Computed values

A complex of silicon at the aluminum position and an aluminum monovacancy in sapphire (Al2O3) (charge +1, spin 3/2, about C3 symmetry, nucleus: Al with 6 O at 1.80 to 2.07 Å, 1.94 Å from the atom with the most spin, mean of 3 alike) was studied in DD-PBE0 on HSE06 geometries (remark: the ground state is unsure), where its ²⁷Al quadrupolar coupling constant equals 2.69 MHz and its spin-up minus spin-down electron count in the atom's Voronoi cell equals -0.006 electrons.